Calculated properties

According to Boltzmann transport at a constant relaxation time (r2SCAN's bands fitted to HSE06's, with spin-orbit coupling), HgAs2 [P63/mmc] (temperature: 600, bands: hse06, doping: 21) has a Seebeck coefficient with 10²¹ holes per cm³ at 600 K from the bands alone of 40 μV/K, a conductivity mass with 10²¹ holes per cm³ at 600 K of 0.44 mₑ, a complexity factor with 10²¹ holes per cm³ at 600 K of 1.8, a peak power factor with holes at 600 K for 10 fs of 27.9 μW/(cm K²), a peak power factor with holes at 600 K for 10 fs along the best axis of 71.9 μW/(cm K²) and a ratio of the best axis's peak power factor with holes at 600 K to the worst axis's at that doping of 11.7.